NaCl-type ScP | r²SCAN with the coupling to phonons | Sommerfeld constant from r2SCAN with any spin-orbit coupling correction included 0.53 mJ/(mol K²)
Ti2PTe2 in R-3m | Eliashberg theory (on r²SCAN's linear response, with PBEsol's spin-orbit correction) | Sommerfeld constant from r2SCAN with any spin-orbit coupling correction included 5.83 mJ/(mol K²) | T_c (anisotropic Eliashberg, r2SCAN, any SOC correction included) 0.0 K | λ 0.322 | isotropic Eliashberg T_c (r2SCAN, SOC-corrected where applicable) 0.0 K | λ × mean-squared phonon energy from r2SCAN (SOC correction included, if any) 200 meV² | logarithmic average phonon frequency ω_log 20.5 meV